Computed values

formula  system  method  remark  adsorption energy of the intact molecule, negative when bound [eV]
clean (110) surface of molybdenum  MoCl5 adsorbed on a full inhibitor layer of 1-hexyne (bound by BuCCH → C6H9* + ½ H2; 5.9 per nm²), 1.54 nm² cell  rev-vdW-DF2//r2SCAN+rVV10  not checked against measurements; the adsorbed precursor is ionized, so this holds only at about one per cell  -0.92
hydroxylated monoclinic ZrO2(-111) facet bearing 4.5 bridging OH groups per square nanometer  methoxo(methyl)bis(methylcyclopentadienyl)hafnium adsorbed, 1.33 nm² cell  rev-vdW-DF2//r2SCAN+rVV10  not checked against measurements; includes a rearrangement of the surface  -1.22
amorphous SiO2 with 4.1 OH per nm²  dichlorobis(cyclopentadienyl)hafnium adsorbed on a full inhibitor layer of acetic acid (bound by AcOH + OH* → C2H3O2* + H2O; 3.4 per nm²), 1.45 nm² cell  r2SCAN+rVV10  not checked against measurements; one patch of a glass that a learned potential made; the slab has a lower form  -0.94
clean (110) surface of tungsten  (tert-butylimido)tris(dimethylamido)tantalum adsorbed on a full inhibitor layer of (dimethylamino)trimethylsilane (bound by SiMe3(NMe2) → SiC5H14N* + ½ H2; 2.0 per nm²), 1.48 nm² cell  optB88-vdW//r2SCAN+rVV10  not checked against measurements  -0.97
NH2/NH-terminated amorphous Si3N4 (4.3 NH2/nm², 4.3 NH/nm²)  MoOF4 adsorbed, 1.16 nm² cell  HSE06-D3(BJ)//r2SCAN+rVV10  not checked against measurements; an electron probably moves on adsorption; one patch of a glass that a learned potential made; the slab has a lower form  -1.61
bare a-HfO2  (dimethylamino)trimethylsilane adsorbed, 1.19 nm² cell  ωB97M-V//r2SCAN+rVV10  not checked against measurements; one patch of a glass that a learned potential made  -1.91
Si(100)(2×1) saturated with one NH2/H pair per dimer (all NH2 on one side of the row)  (dimethylamino)trimethylsilane adsorbed, 1.18 nm² cell  rev-vdW-DF2//r2SCAN+rVV10  not checked against measurements  -0.49
clean (111) surface of copper  1,3-diisopropylimidazol-2-ylidene adsorbed, 1.48 nm² cell  optB88-vdW//r2SCAN+rVV10  not checked against measurements  -2.10
Cu2O(100) with a bridging OH density of 5.6 nm⁻², as a model of the native oxide on Cu  bis(cyclopentadienyl)ruthenium adsorbed, 1.43 nm² cell  HSE06-D3(BJ)//r2SCAN+rVV10  not checked against measurements  -0.94
clean (0001) surface of ruthenium  3-hexyne adsorbed, 1.01 nm² cell  optB88-vdW//r2SCAN+rVV10  not checked against measurements  -3.04
amorphous Al2O3 with 7.2 OH/nm²  MoO2Cl2 adsorbed on a full inhibitor layer of isopropanol (bound by iPrOH + OH* → C3H7O* + H2O; 3.6 per nm²), less one molecule per cell,, 1.11 nm² cell  HSE06-D3(BJ)//r2SCAN+rVV10  not checked against measurements; one patch of a glass that a learned potential made; the slab has a lower form  -1.32
amorphous TiO2 with 4.1 OH/nm²  tetrakis(dimethylamido)titanium adsorbed on a full inhibitor layer of (dimethylamino)trimethylsilane (bound by SiMe3(NMe2) + H* → SiC3H9* + C2H7N; 3.4 per nm²), less one molecule per cell,, 1.46 nm² cell  r2SCAN+rVV10  not checked against measurements; one patch of a glass that a learned potential made  -0.89
TiN(100) (clean surface)  bis(cyclopentadienyl)ruthenium adsorbed on a full inhibitor layer of pyridine (bound by pyridine → C5H4N* + ½ H2; 4.5 per nm²), 1.78 nm² cell  optB88-vdW//r2SCAN+rVV10  not checked against measurements  -0.74
clean (111) surface of platinum  tetrakis(dimethylamido)hafnium adsorbed on a full inhibitor layer of 3-hexyne (bound by hexyne → C6H9* + ½ H2; 3.0 per nm²), 1.67 nm² cell  rev-vdW-DF2//r2SCAN+rVV10  not checked against measurements  -0.66
amorphous MoO3 with 4.1 OH/nm² (model of the native oxide on Mo)  HfCl4 adsorbed, 1.46 nm² cell  ωB97M-V//r2SCAN+rVV10  not checked against measurements; one patch of a glass that a learned potential made  -1.11
clean TiSi2(001) with the C54 structure  HfCl4 adsorbed on a full inhibitor layer of butanethiol (bound by BuSH → C4H9S* + H*; 5.1 per nm²), less one molecule per cell,, 1.57 nm² cell  optB88-vdW//r2SCAN+rVV10  not checked against measurements; includes a rearrangement of the surface; it binds more strongly between the inhibitors; the slab has a lower form  -0.50